Simulation summary

Formula	Symmetry	System	Theory	Result
Ta3Si2	P4/mbm	-	r²SCAN	atomic volume 15.6 Å^3/atom
K2Ba2GaGe2	Cmcm	-	r²SCAN	calculated density 3.50 g/cm^3; E_compound − E_competing phases 95 meV/atom; energy of cohesion 2.73 eV per atom; N(EF) 0.49 per eV per atom
LuOsPd	P3	-	r²SCAN	atomic volume 18.2 Å^3/atom
Pa2CrSi2	Pbam	no spin	r²SCAN	formation energy -0.37 eV per atom